Simulation summary

Within DFT-r2SCAN, MgAgAs-type PbAuY is found to have a bulk modulus K of 80 GPa.